First-principles data

Rh2InSi in P4/mmm
functional: r²SCAN
reflectance at 450 nm: 46 %
reflectance at 550 nm: 49 %
reflectance at 633 nm: 46 %
reflectance at 650 nm: 46 %

SrAu2Ge in Cmcm
functional: r²SCAN
reflectance at 450 nm: 56 %
reflectance at 550 nm: 51 %
reflectance at 633 nm: 45 %
reflectance at 650 nm: 45 %

NbCuZnAl in Pmmm
functional: r²SCAN
reflectance at 450 nm: 42 %
reflectance at 550 nm: 41 %
reflectance at 633 nm: 39 %
reflectance at 650 nm: 39 %

NbSi in P212121
functional: r²SCAN
reflectance at 450 nm: 49 %
reflectance at 550 nm: 51 %
reflectance at 633 nm: 54 %
reflectance at 650 nm: 54 %

Sr2Ag3 in Immm
functional: r²SCAN
reflectance at 450 nm: 62 %
reflectance at 550 nm: 64 %
reflectance at 633 nm: 67 %
reflectance at 650 nm: 67 %

Ir2MoSi in P4/mmm
functional: r²SCAN
reflectance at 450 nm: 58 %
reflectance at 550 nm: 53 %
reflectance at 633 nm: 51 %
reflectance at 650 nm: 51 %

Ca2PdPtSn4 in Amm2
functional: r²SCAN
reflectance at 450 nm: 52 %
reflectance at 550 nm: 52 %
reflectance at 633 nm: 50 %
reflectance at 650 nm: 50 %

W7Mo in R-3m
functional: r²SCAN
reflectance at 450 nm: 52 %
reflectance at 550 nm: 56 %
reflectance at 633 nm: 55 %
reflectance at 650 nm: 54 %

MgHfZn11 in C2/m
functional: r²SCAN
reflectance at 450 nm: 67 %
reflectance at 550 nm: 65 %
reflectance at 633 nm: 61 %
reflectance at 650 nm: 61 %

Zn4Al3 in C2/m
functional: r²SCAN
reflectance at 450 nm: 85 %
reflectance at 550 nm: 84 %
reflectance at 633 nm: 84 %
reflectance at 650 nm: 83 %

YSnSe in I4/mmm
functional: r2SCAN+rVV10
reflectance at 450 nm: 41 %
reflectance at 550 nm: 33 %
reflectance at 633 nm: 47 %
reflectance at 650 nm: 50 %

TiPdPt2 in P4/mmm
functional: r²SCAN
reflectance at 450 nm: 64 %
reflectance at 550 nm: 63 %
reflectance at 633 nm: 63 %
reflectance at 650 nm: 64 %